r2SCAN gives Ag_Ni at the Σ3 (112)[1-10] STGB in CsCl-type NiAl (Ni-site substitution at the loosest site, GB area per solute 0.80 nm²) (remark: not checked against measurements) a segregation energy from a substitutional site in bulk NiAl (negative if bound) of -0.30 eV.